Computed values

MoNTi (I-4m2) by MACE-MPA-0 (machine-learned potential) => G_VRH 82.47 GPa, E_Hill 217.6 GPa, single-crystal elastic constant C11 439.4 GPa, single-crystal elastic constant C12 173.5 GPa, single-crystal elastic constant C13 163.4 GPa, single-crystal elastic constant C33 173.7 GPa
moganite (silica) (C2/c) by LDA => theoretical widest DOS gap near the Fermi level E_F 6.741 eV, theoretical energy gap between occupied and unoccupied states 6.741 eV; vs measured: SiO2 (amorphous): band gap = 8.9 eV (approximate)
CrOCl (Pmmn), sheet, 1 layer by HSE06 => VBM depth below vacuum 7.61 eV
Cd2SSe (11-20) (P3m1), 4.2 Å thick by HSE06@PBE => VBM depth below vacuum 6.66 eV
AlCu3In2O6, (100) thin film, thickness: approx. 14 Å, indexing: ordered cell, substitution: Se for outermost O by PBEsol => electron work function 4.69 eV
Al2Ti (Cmcm) by PBEsol => unit-cell parameter a 3.938 Å, b-axis lattice constant 12.84 Å, c-axis length 3.757 Å
Al2NP (C222), selenium on the phosphorus site (Se_P), at a (110) biaxial strain of +0.8% (ordered structure's axes), site fraction 1/8 by PBE+D3(BJ) => electronic density of states near the Fermi level (within about 0.4 eV) 0.061 states/eV per atom
MoTe4W (Cm), nanosheet, number of layers: 1 by HSE06 => VBM depth below vacuum 5.10 eV